According to HSE06, Tc on Zn's site in wurtzite ZnO (charge +3, spin 1, about C3v symmetry, nucleus: Tc with 5 O at 1.83 to 2.11 Å, part of the defect and with the most spin) (remark: transition-metal guests' couplings missed their lab check; the orbital term is left out, and may be large) has a principal ⁹⁹Tc hyperfine value (smallest in size) of -199 MHz, a principal ⁹⁹Tc hyperfine value (middle in size) of -390 MHz, a principal ⁹⁹Tc hyperfine value (largest in size) of -390 MHz and a core-polarization part of the isotropic ⁹⁹Tc hyperfine coupling of -79.0 MHz.